Calculated properties

Compound  Space group  Case  Theory  Net spin on all the Hf atoms [electrons]  Net spin on all the N atoms [electrons]  Net spin on all the O atoms [electrons]  Net spin on all the Ta atoms [electrons]
monoclinic HfO2  P21/c  N on O's site next to Ta on Hf's site, charge -1, spin 1/2, on the O site with 4 Hf at a mean 2.20 Å, about C1 symmetry  r2SCAN on HSE06 geometries  0.14  0.03  0.23  0.60